Calculations on the reaction O-H* + O-V(NMe2)3* → (O)2V(NMe2)2* + HNMe2 (later ligand exchange; following O-H* + V(NMe2)4 → O-V(NMe2)3* + HNMe2; the grafted V is bonded to one O of the surface) on non-crystalline SiO2 with 4.1 surface OH per nm² (surface supercell of 1.45 nm²) with RPBE//r²SCAN+rVV10 (remark: r2SCAN+rVV10 missed its lab check on barriers; a higher saddle may lie on the way; one patch of a glass that a learned potential made) yield a forward activation energy of 0.52 eV, a reverse activation energy from the adsorbed products of 0.28 eV and an effective energy barrier including the desorption step (largest climb from any state to any later state) of 0.52 eV.
Calculations on the reaction GeH4(g) + Cl* → GeH3* + HCl(g) (exchange with a surface group; the two bonds swap partners) at a surface Ge atom on (2×1) phase of Cl-covered Ge(001) (surface supercell of 2.56 nm²) with rev-vdW-DF2//r²SCAN+rVV10 (remark: not checked against measurements) yield an Ea (relative to the adsorbed state) of 1.26 eV, an apparent activation energy (TS relative to the separated reactants) of 1.15 eV, a reverse activation energy from the adsorbed products of 1.21 eV and an effective energy barrier including the desorption step (largest climb from any state to any later state) of 1.26 eV.